DFT results

crystal	space group	theory	remark	result
ordered K$_{0.5}$Na$_{0.5}$ZnP	P-3m1	MN15-L	-	hole mass (harmonic mean over directions) 0.259 m_e
beryllium cadmium zinc telluride BeCdZn$_{2}$Te$_{4}$	R3m	r2SCAN+D3(BJ)-ATM+SOC	-	hole mass (harmonic mean over directions) 0.264 m_e
Mg3CdO4	P3m1	r2SCAN meta-GGA	-	hole mass (harmonic mean over directions) 1.283 m_e
ordered LiTa$_{0.5}$Nb$_{0.5}$Se$_{3}$	R3	DFT (PBEsol)	-	hole mass (harmonic mean over directions) 0.347 m_e; shear modulus (Hill average) 13.16 GPa; Young's modulus (Hill average) 36.26 GPa; highest zone-centre vibration of the computed cell 317.5 cm⁻¹; energy of mixing from LiTaSe3 and LiNbSe3 in the R3c structure -0.486 meV/atom; Poisson's ratio (Hill average) 0.378
sodium thorium phosphide Na$_{2}$ThP$_{2}$	P-3m1	DFT (PBEsol)	doubtful	hole mass (harmonic mean over directions) 1.105 m_e
calcium aluminum tin hydride CaAlSnH	P3m1	r2SCAN meta-GGA	doubtful: two programs disagree under PBEsol	hole mass (harmonic mean over directions) 0.165 m_e
Na2CdSnSe4	I-4	optB88-vdW	-	hole mass (harmonic mean over directions) 0.498 m_e
ordered MgS$_{0.5}$Se$_{0.25}$Te$_{0.25}$	I-42m	vdW-DF3-opt2	doubtful	hole mass (harmonic mean over directions) 0.857 m_e
TlMgScI2Br4	C2	TASK	doubtful	hole mass (harmonic mean over directions) 1.908 m_e
KAgZn3S4	Cm	SOGGA	doubtful	hole mass (harmonic mean over directions) 1.189 m_e
Co$_{2}$AsPO$_{8}$	P-1	vdW-DF3-opt1	doubtful	hole mass (harmonic mean over directions) 4.228 m_e
BaCaScTaO$_{6}$	F-43m	TASK	doubtful	hole mass (harmonic mean over directions) 1.301 m_e